According to r2SCAN, CoFe6Ge [R3m, no. 160] has a computed E_gap of 0.00 eV. According to r²SCAN+rVV10, the (101) surface of Sc4AsTe3 [I4/mmm] has a surface energy of 0.74 J/m2. At the r2SCAN level, Al3CoEr2 [P63/mmc, no. 194] shows an elastic shear modulus of 66 GPa and a Young modulus of 160 GPa. At the r2SCAN level, a C2CaNi(1 1 1) slab [Amm2, no. 38] (without spin polarization) shows a surface energy of 1.31 J/m2. According to r2SCAN, Ba2MoO6Zn [Fm-3m, no. 225] has a cell volume per atom of 13.3 Å3/atom. According to r2SCAN, AgGaMgTe3 [Cm, no. 8] has a computed smallest direct band-gap energy Eg,dir of 0.61 eV. At the r2SCAN level, the (100) surface of CaTe [Pm-3m] shows a VBM depth below vacuum of 5.80 eV. In the lab, WP (Pnma) shows a density of 12.06 g/cm³ (MnP type, direct density measurement). At the r2SCAN level, orthorhombic tungsten phosphide shows a calculated density of 12.28 g cm⁻³, a formation energy ΔEcp relative to the most competing phases of 32 meV per atom, an E_coh per atom of 6.07 eV per atom and a Fermi-level density of states of 0.37 per eV per atom.